First-principles data

Compound & Method & Shortest bond from adsorbate Ti to surface Si [Å] & Shortest bond from adsorbate Ti to surface Ti [Å] & Shortest bond from adsorbate O to surface Si [Å] & Shortest bond from adsorbate C to surface Si [Å] & Shortest bond from adsorbate O to surface Ti [Å] & Longest C-C bond length within the adsorbate [Å] \\
\hline
Ti(CH3CH(CH3)O)3(CH3C(CH3)O) adsorbed on Si-terminated C49-TiSi2(021) (axes a < c < b) & rev-vdW-DF2 & 2.70 & 3.30 & 1.80 & 1.95 & 2.10 & 1.52 \\